DFT results

When ErS in contact with CdTe(001) is calculated with r2SCAN meta-GGA, the interface energy is -0.01 J/m².
When the In0.1875Al0.8125As/In0.3125Ga0.6875As heterojunction, coherently strained to (001)-oriented InP is calculated with HSE06 + spin-orbit coupling, the electron barrier from the first layer into the second is -0.740 eV, the hole barrier from the first layer into the second is -0.425 eV, the calculated first layer's gap is 1.753 eV and the calculated second layer's gap is 0.589 eV.
When C2/c Nb2O5(100) on Pmc21 AlInN2(010) [wurtzite (10-10)] is calculated with r2SCAN+rVV10, the work of separation is 1.27 J/m², the shortest distance across is 2.10 Å and the interface dipole is 1.41 eV.
We ran r2SCAN meta-GGA on Ga in place of Al or In at the interface of In0.5Al0.5As on InP(001) (1.43×10¹⁴ per cm²) and found that its energy relative to the main interface site (in place of In, in the interior of In0.5Al0.5As) is 0.07 eV.
When trigonal CaMg2As2(0001) on cubic Rb2PbCl6(111) is calculated with r2SCAN+rVV10, the work of separation is 1.30 J/m², the shortest distance across is 2.28 Å and the interface dipole is -3.05 eV.
We ran r2SCAN+rVV10 on hexagonal Sc5Ge3(0001) on β-ZrMo2O8(20-1) and found that its shortest distance across is 2.02 Å and its interface dipole is -3.13 eV.
When Pm-3m NiAl(110) on F-43m GaSb(110) is calculated with r2SCAN+rVV10, the shortest distance across is 2.38 Å and the interface dipole is 0.60 eV.
When P-4m2 AlInAs2(112) [zincblende (110)] on I-42d AgInSe2(110), fit 2 is calculated with r2SCAN+rVV10 (remark: not checked against measurements), the valence offset (film less substrate) is 0.17 eV and the conduction offset (film less substrate) is 0.95 eV.
When the Hg0.375Cd0.625S/ZnS0.25Se0.0625Te0.6875 heterojunction, coherently strained to (001)-oriented InP is calculated with HSE06 + spin-orbit coupling, the electron barrier from the first layer into the second is 1.316 eV, the hole barrier from the first layer into the second is -0.851 eV, the calculated first layer's gap is 1.370 eV and the calculated second layer's gap is 1.835 eV.
We ran r2SCAN+rVV10 on monolayer h-BN on a Zr(0001) electrode and found that its unrelaxed work of separation is 1.440 J/m², its spacing is 2.357 Å, its work function of the contact is 4.318 eV and its change of vacuum level on adding the sheet is -1.201 eV.
When HfRh3 on GaP(001) is calculated with r2SCAN with HSE06 band edges (remark: this method failed its lab check), the electron barrier is 1.18 eV and the hole barrier is 1.05 eV.
We ran r2SCAN+rVV10 on tetragonal InGaP2(112) [zincblende (110)] on rhombohedral KPrS2(10-14) and found that its work of separation is 0.63 J/m², its shortest distance across is 2.44 Å and its interface dipole is 1.43 eV.
When orthorhombic Ag5SbS4(110) on monoclinic ZnV2O6(10-1) is calculated with r2SCAN+rVV10, the work of separation is 0.47 J/m², the shortest distance across is 2.24 Å and the interface dipole is -0.43 eV.
We ran r2SCAN+rVV10 with HSE06 band edges on the CuAu(101)/cuprite-type Cu2O(111) interface and found that its electron barrier is 1.11 eV.
When hexagonal YSi2(10-10) on tetragonal ZnSnP2(100) is calculated with r2SCAN+rVV10, the shortest distance across is 2.32 Å and the interface dipole is 0.20 eV.
We ran r2SCAN meta-GGA on largely disordered IrSr on amorphous HfO2 (remark: a learned potential made the glass; this method failed its lab check) and found that its effective work function is 3.487 eV.